First-principles data

NpGe<sub>3</sub> in Pm-3m, cubic | r2SCAN meta-GGA | number of electrons in occupied 4p states per Ge atom 2.3 | occupied Ge 4p band center relative to the Fermi level -3.25 eV
PtPd<sub>2</sub>CuO<sub>6</sub> in Cmmm, orthorhombic | r²SCAN+U | number of electrons in occupied 2p states per O atom 4.9 | occupied O 2p band center relative to the Fermi level -4.68 eV
WIn<sub>6</sub>MgO<sub>12</sub> in P-1, triclinic | r²SCAN+U | number of electrons in occupied 5s states per In atom 0.6 | occupied In 5s band center relative to the valence band maximum -6.25 eV | number of electrons in occupied 5p states per In atom 0.7 | occupied In 5p band center relative to the valence band maximum -4.54 eV | number of electrons in occupied 5d states per W atom 3.5 | occupied W 5d band center relative to the valence band maximum -3.61 eV
RhBa<sub>2</sub> in P6<sub>3</sub>mc, hexagonal | r²SCAN+rVV10 | number of electrons in occupied 5p states per Ba atom 6.0 | occupied Ba 5p band center relative to the Fermi level -13.63 eV | number of electrons in occupied 4d states per Rh atom 9.1 | occupied Rh 4d band center relative to the Fermi level -1.45 eV